DFT results

| formula | space group | system | measured | functional | remark | result |
|---|---|---|---|---|---|---|
| Ge3Si | P3m1 | substitutional arsenic on the silicon site (As_{Si}) (site 1 of 2), 1 in 8 | - | GFN1-xTB (tight binding) | - | calculated gap between filled and empty levels 0.000 eV |
| VTl2CS | P-6m2 | substitutional lead on the thallium site (Pb_{Tl}), 25% Pb | - | PBE | - | mean distance from the doped site to its 4 nearest neighbours 2.975 Å; change in volume per atom -0.233 % |
| Fe-Co-Al compound Fe2CoAl | P4/mmm | (110)-oriented surface, 7.7 Å film | - | BLYP | - | calculated band gap 0.00 eV |
| Cd3HgSe4 | Pm | - | - | PET-MAD-S 1.6+D3(BJ) (machine-learned potential) | - | formation energy -0.62 eV per atom |
| scandium aluminum oxide ScAlO3 | R3c | (11-20)-oriented surface, 7.7 Å film | - | r2SCAN+D3(BJ) | - | surface energy 1.95 J/m² |
| TaTiGe2Si2 | C2 | - | - | r2SCAN | - | shortest distance between two atoms 2.547 Å |
| SnSeO4 | - | sheet | - | PBEsol | - | ionization potential 7.89 eV |
| titanium carbide TiC | P6_3/mmc | (0001)-oriented surface, 17.2 Å film | TiC (Fm-3m): work function 3.35 eV (thermionic emission) | rVV10 | - | work function 4.41 eV |
| NiAs-type CrSb | P63/mmc | (10-10) surface, 13.7 Å film | - | PBEsol | - | density of states within about 0.2 eV of the Fermi level 0.516 states/eV per atom; spin polarisation near the Fermi level 36.76 %; largest spin moment on one atom 2.978 μB |
| wurtzite GaSb | P6_3mc | (11-20)-oriented surface, 4.3 Å film | GaSb (F-43m): electron affinity 4.06 eV (approximate value) | PBEsol+D3 | - | electron affinity 3.68 eV |
| In9AlGa2Te3Se9 | P31m | - | - | HSE06+D3(BJ) | doubtful: it includes the strain energy of another functional's geometry | energy of mixing from In3GaTeSe3 and In3AlTeSe3 in the P3m1 structure -1.160 meV/atom |
| wurtzite HgS | - | (10-10)-oriented surface, 14.7 Å film | - | PBE+rVV10L | - | electron affinity 5.30 eV |
| cubic SrSnO3 | Pm-3m | - | - | r2SCAN | - | longitudinal speed of sound in a polycrystal 6.937 km/s; transverse speed of sound in a polycrystal 4.026 km/s; elastic Debye temperature 559.4 K |
| hafnium telluride HfTe2 | - | neutral vacancy on the tellurium sublattice (V_{Te}) in a sheet, 36-atom cell, Hf-rich | - | PET-OMat-S (machine-learned potential) | - | formation energy 0.75 eV |
| sodium lithium carbide Na5LiC6 | Imm2 | (010)-oriented surface, 6.1 Å film | - | r2SCAN | - | mean distance to the nearest neighbour 1.865 Å; distance between the film's outermost nuclei 3.875 Å; shortest distance between two atoms 1.250 Å |
| cobalt nickel silicide CoNiSi2 | Pmm2 | - | - | PBE | - | density of states within about 0.2 eV of the Fermi level 0.373 states/eV per atom; mean Fermi velocity 3.915 10⁵ m/s; spin polarisation near the Fermi level -22.15 %; largest spin moment on one atom 0.303 μB |
| titanium nickel germanide TiNiGe | Pnma | - | - | SevenNet-l3i5 (machine-learned potential) | - | volume 14.0 Å³ per atom |
| La2Ni2Pd2Zn3Ge3 | P-3m1 | - | - | PET-OMat-S (machine-learned potential) | - | shear modulus (Hill average) 38.95 GPa; Young's modulus (Hill average) 102.5 GPa; highest zone-centre vibration of the computed cell 261.5 cm⁻¹; energy of mixing from La2Pd4Zn3Ge3 and La2Ni4Zn3Ge3 in the P6/mmm structure 19.48 meV/atom |
| Hf2TiSe6 | P-3m1 | neutral Se vacancy (site 1 of 3), 36-atom cell, from the pure elements | - | PET-OMat-S (machine-learned potential) | doubtful: it includes the strain energy of another functional's geometry | formation energy 3.04 eV |
| tungsten germanide WGe2 | I4/mmm | (001)-oriented surface, 8.3 Å film | - | PBE | - | work function 4.53 eV |
| VSiC2 | P3m1 | (11-20)-oriented surface, 7.8 Å film | - | PBE | - | mean distance to the nearest neighbour 1.864 Å; distance between the film's outermost nuclei 6.460 Å; shortest distance between two atoms 1.794 Å |
| Mg3ZnO4 | P4/mmm | (110) surface, 6.4 Å film | - | PBE+D3(BJ) | doubtful: it includes the strain energy of another functional's geometry | surface energy 1.40 J/m² |
| Li2AgPd | Fm-3m | (110) surface, 6.3 Å film | - | PET-OMat-S (machine-learned potential) | - | surface energy 0.77 J/m² |
| K-Ag-Bi compound K2AgBi | Cmcm | substitutional germanium on the bismuth site (Ge_{Bi}), 12.5% Ge | - | HSE06 | - | calculated gap between filled and empty levels 0.788 eV; net spin moment of the cell 1 μB; largest spin moment on one atom 0.250 μB |